crystal  space group  theory  remark  net magnetization [Bohr magnetons per atom]
niobium vanadium oxide (Nb2VO6)  P42/mnm  r2SCAN  -  0.0
Ta3NbMn4Co8Sb8  C2  r2SCAN  -  0.7
scandium carbide (Sc4C3)  R-3m  r²SCAN+rVV10  -  0.0
RbK3Sc36Zr16O8  P-6m2  r2SCAN  the magnetic order is undecided  0.2